DFT results

| Crystal | System | Functional | Result |
|---|---|---|---|
| protonolysis reaction WO(OH)F3(g) + H2O(g) → WO(OH)2F2(g) + HF(g) | - | ωB97X-D3(BJ) | r(W–F) of the reacting bond in the first reactant 1.87 angstrom; first-reactant Mayer bond order for the W–F bond that undergoes reaction 0.97; Hirshfeld partial charge on the W atom of the first reactant 0.98 e; R_H–O (reacting bond in reactant 2) 0.96 angstrom; H-O Mayer BO (reacting bond, reactant 2) 1.00 |
| gas-phase ligand-exchange reaction WHF5 + BH3 → WH2F4 + BH2F | - | ωB97X-D3(BJ) | r(W–F) of the reacting bond in the first reactant 1.84 angstrom; first-reactant Mayer bond order for the W–F bond that undergoes reaction 1.08; Hirshfeld partial charge on the W atom of the first reactant 0.91 e; R_B–H (reacting bond in reactant 2) 1.20 angstrom; B-H Mayer BO (reacting bond, reactant 2) 0.98; charge on the boron centre in the second reactant by Hirshfeld partitioning 0.18 e |
| saddle point for the gas-phase WOF4 + Si2Cl6 → WO(SiCl3)F3 + SiCl3F silylation reaction | on the singlet surface | ωB97X-D3(BJ) | W-F distance (breaking bond) 2.19 angstrom; order of the breaking tungsten-fluorine bond from Mayer analysis 0.29; r_Si–Si (bond being broken) 2.67 angstrom; Mayer bond order of the scissile Si–Si bond 0.54; length of the forming W–Si bond 3.08 angstrom; MBO(W···Si) for the bond being formed 0.23 |